{"compound": "RuSb/gallium nitride (10-10)", "method": "r2SCAN with HSE06 band edges", "remark": "this method failed its lab check", "electron barrier [eV]": 1.38, "hole barrier [eV]": 1.78}
{"compound": "Im-3m W(100) on Fm-3m MgO(100)", "method": "r2SCAN+rVV10 with HSE06 band edges", "remark": "this method failed a lab check: a barrier's change between two metals on one substrate", "electron barrier [eV]": 2.37, "hole barrier [eV]": 4.32}
{"compound": "titanium trialuminide (001) contact to zinc diphosphide (001)", "method": "r2SCAN+rVV10 with HSE06 band edges", "remark": "this method failed a lab check: a barrier's change between two metals on one substrate", "electron barrier [eV]": 0.88, "hole barrier [eV]": 1.25}
{"compound": "SrNbO3(100) contact to Si3Ge(112) [diamond structure (110)]", "method": "r2SCAN+rVV10 with HSE06 band edges", "remark": "this method failed a lab check: a barrier's change between two metals on one substrate", "electron barrier [eV]": 0.49, "hole barrier [eV]": 0.34}
{"compound": "molybdenum disilicide/diamond(110)", "method": "r2SCAN with HSE06 band edges", "remark": "this method failed its lab check", "electron barrier [eV]": 4.29, "hole barrier [eV]": 1.00}
{"compound": "amorphous Y0.7La0.3O1.5 on GaN", "method": "r2SCAN with hybrid band edges", "remark": "a learned potential made the glass; this method failed a lab check: barrier for electrons", "electron barrier [eV]": 1.531}
{"compound": "VNi3/SiGe(110)", "method": "r2SCAN with HSE06 band edges", "remark": "this method failed its lab check", "electron barrier [eV]": 0.60, "hole barrier [eV]": 0.44}
{"compound": "Fm-3m Al(110) on P21/c Pb2O3(100)", "method": "r2SCAN+rVV10 with HSE06 band edges", "remark": "this method failed a lab check: a barrier's change between two metals on one substrate", "electron barrier [eV]": 0.15, "hole barrier [eV]": 1.84}
{"compound": "Fe(110) on GeO2(100) (rutile structure)", "method": "r2SCAN+rVV10 with HSE06 band edges", "remark": "the interface didn't stay intact", "electron barrier [eV]": 0.44}
{"compound": "Mg2Y/zinc telluride (001)", "method": "r2SCAN with HSE06 band edges", "remark": "this method failed its lab check", "electron barrier [eV]": 0.90, "hole barrier [eV]": 1.06}
{"compound": "gadolinium/aluminum antimonide (110)", "method": "r2SCAN with HSE06 band edges", "remark": "this method failed a lab check: a barrier's change between two contacts on one III–V crystal; this method failed a lab check: a barrier's change between two nitrides or other such compounds on Si or Ge; 4f levels left out", "electron barrier [eV]": 0.79, "hole barrier [eV]": 0.79}
{"compound": "copper(110) contact to Ta3I7(001)", "method": "r2SCAN+rVV10 with HSE06 band edges", "remark": "this method failed a lab check: a barrier's change between two metals on one substrate", "electron barrier [eV]": 0.52, "hole barrier [eV]": 0.72}